Task: estimate the DFT-r2SCAN result for LaY3Po4 in Pm-3m.
Answer: DOS near E$_F$ (about ±0.4 eV) 0.713 states/eV per atom

Q: What does N12 give for a slab cut parallel to the (101) plane of Ta$_3$WRu$_2$ (about 9 Å thick ({310} on the underlying cubic axes), with Pt for the outermost Ru)?
A: The work function φ is 4.32 eV.

Task: estimate the DFT-HSE06 result for a neutral Zr monovacancy (VZr) in LaZrTe$_3$ in C2/m (30-atom cell).
Answer: DOS near E$_F$ (about ±0.4 eV) 0.328 states/eV per atom

Task: estimate the DFT-r2SCAN result for a neutral Zn monovacancy (VZn) (site 3 of 3) in Sr$_4$PdZn$_3$ in Pmm2 (32-atom cell).
Answer: DOS near E$_F$ (about ±0.4 eV) 0.679 states/eV per atom